Computed values

YScN2 (C2/m), C replacing N (next to 5 Sc and 1 Y), 1 out of 16
functional: HSE06 hybrid DFT
theoretical width of the largest electronic gap close to EF: 0.618 eV
theoretical highest occupied to lowest unoccupied eigenvalue gap: 0.000 eV

(100) Cs2VOF5 surface (I4mm), 6.2 Å thick
functional: r2SCAN meta-GGA
ionization energy: 7.91 eV

FePtCu2 (I-4m2), neutral Fe-on-Cu antisite (site 1 of 2), 32-atom cell, from the pure elements
functional: r2SCAN meta-GGA
E_f: 0.18 eV

SrLaGa2 (P-1), neutral Ga-on-La antisite, 32-atom cell, from the pure elements
functional: vdW-DF-cx
remark: doubtful: it includes the strain energy of another functional's geometry
E_f: 1.46 eV

LiCaBi (Pnma), (100) surface, 7.7 Å film
functional: r2SCAN+D3(BJ)-ATM
ionization energy: 3.64 eV

LaPdGe2 (Cmcm)
functional: optB88-vdW
remark: doubtful: it includes the strain energy of another functional's geometry
formation energy: -0.83 eV per atom

BaLa2RuO6 (R-3), Lu replacing La, 1 out of 8
functional: r2SCAN meta-GGA
remark: doubtful: it includes the strain energy of another functional's geometry
substitution energy: 0.13 eV

(010) ordered Mg0.4Cd0.6S0.4Se0.6 surface (Cm), 6.3 Å thick
functional: HSE06 hybrid DFT
surface energy per unit area: 0.44 J m-2

(10-10) NiWP2 surface (P6_3/mmc), 5.7 Å thick
functional: HSEsol
mean density of states in a window of roughly ±0.2 eV centred on EF: 0.439 states/eV per atom

CrB, (100)-cut slab, t ≈ 9 Å, outermost Cr atoms replaced with Mo
functional: DFT (PBEsol)
theoretical electronic band gap: 0.00 eV

Au2ZnGa2 (P6_3/mmc), Ag replacing Au, 1 out of 12
functional: HSE06 hybrid DFT
mean density of states in a window of roughly ±0.4 eV centred on EF: 0.320 states/eV per atom

ScBiSb2Se6, neutral Sb vacancy defect (6-fold site) in a sheet, 20 atoms/cell
functional: HSE06 hybrid DFT
remark: doubtful
work function: 6.20 eV

RhCoNiAl3 (P4mm)
functional: DFT (PBEsol)
formation energy: -0.78 eV per atom

Hf2RhZn (P4/mmm)
functional: r2SCAN meta-GGA
mean density of states in a window of roughly ±0.2 eV centred on EF: 0.545 states/eV per atom
mean carrier speed at the Fermi energy: 4.526 10⁵ m/s

VRh2Pt (Ama2), neutral Rh vacancy defect (next to 2 Pt, 6 Rh and 4 V), 32 atoms/cell
functional: HSE06 hybrid DFT
mean density of states in a window of roughly ±0.4 eV centred on EF: 0.542 states/eV per atom

EuC2 (I4/mmm), (100) surface, 9.5 Å film
functional: DFT (PBEsol)
surface energy per unit area: 1.13 J m-2